DFT results

With HSE06-D3(BJ)//r²SCAN+rVV10 with a ωB97M-V cluster correction, we obtain for the etch step (*O)SiF3 + CHF3(g) → *OCHF2 + SiF4(g) (CHF3 breaking the last Si-O back bond; once the site has reacted with 2 HF) on low-cristobalite SiO2(101) carrying 4.9 single silanol (≡Si–OH) sites per nm² (1.63 nm² slab model) (remark: not checked against measurements) an adsorption energy before reaction (negative if bound) of -0.28 eV, a reaction energy (from the separated reactants to the separated products) of 0.04 eV, a reaction energy (from the separated reactants to the adsorbed products, before desorption) of -0.38 eV and a desorption energy of the gaseous product of 0.42 eV.

Calculations on the reaction SnH4(g) → SnH3* + H* (dissociative adsorption) at two neighbouring atoms of a step's edge (bare Si and bare Si) on Si(001)-(2×1):H surface with SB steps of the nonrebonded type, bare only at the reaction site (lateral cell area of 4.73 nm²) with RPBE//r²SCAN+rVV10 (remark: not checked against measurements) yield an adsorption energy before reaction (negative if bound) of 0.20 eV and a reaction energy (from the separated reactants to the product) of -1.93 eV.